- amorphous In-Ga-Zn oxide (In:Ga:Zn = 2:1:3), Zn atom (bonded to 4 O; 2.64 Å from the defect) at an O vacancy holding one H (charge -1; as H on metal; the missing O was bonded to 3 In and 1 Zn; nearest metals In at 2.0 Å, In at 2.1 Å, Zn at 2.4 Å, Zn at 3.2 Å and Zn at 3.2 Å): LAK on r2SCAN geometries (remark: such values missed their lab check; a learned potential made the glass; it may ionize in a larger cell; metals trap two of the electrons, and in HSE06 such forms are almost never as stable as charge +1; includes a lasting rearrangement of the glass) quadrupole coupling C_Q of ⁶⁷Zn 19.7 MHz
- ZnO, Li incorporated on the Zn sublattice complexed with Al incorporated on the Zn sublattice, charge 0, Cs symmetry, local vibrational mode: the 8th highest of 10, in a phonon gap: r2SCAN (remark: its lab check passed, but had no case like this) isotope shift of the harmonic wavenumber (⁶Li in place of ⁷Li at the defect's Li) 1.2 cm-1, isotope shift of the harmonic wavenumber (¹⁸O in place of ¹⁶O at an O 1.76 Å from the defect's Al) -7.4 cm-1